Within MGGAC, a 2D sheet of Cl2 Se2 Th1 (#12) (thickness 1 layer) is found to have an ionization potential of 6.6 eV.

A slab model of the (110) surface of MgC$_{2}$ (magnesium carbide) (approximately 14 Å thick) was studied in WC, where its ionization potential equals 6.4 eV.